the reaction MoO2F2* → MoOF2* + O* on Mo(110) precovered with 10.7 O per nm² (1.12 nm² cell) was studied in harmonic transition-state theory on r2SCAN+rVV10//rev-vdW-DF2 (remark: the same calculation in rev-vdW-DF2 missed its lab check on clean surfaces' barriers; the layer has a lower arrangement that the search missed; the barrier may be far too high, as the path may not begin at the reactant's lowest pose; the layer rearranges into a higher form than its reference, and a lower one may exist), where its decadic logarithm of the reactive sticking coefficient at 300 °C in the absence of blocking by the layer equals 0.0. Within harmonic transition-state theory on optB88-vdW//rev-vdW-DF2, HCOOH* → HCO* + OH* on the Ru(0001) surface with 1.3 (Cp) nm⁻² preadsorbed (supercell area of 1.59 nm²) (remark: the same calculation in rev-vdW-DF2 missed its lab check on clean surfaces' barriers; any barrier to entering the layer is left out) is found to have a decadic logarithm of the reactive sticking coefficient at 300 °C in the absence of blocking by the layer of 0.0.